First-principles data

PBE run on cubic ordered SrZr0.25Ti0.75O3 [Im-3m, cubic] (remark: doubtful: the cell and its end members may not have kept one structure) finished: ΔE_mix vs. Pm-3m SrTiO3 and Pm-3m SrZrO3 = 11.06 meV atom⁻¹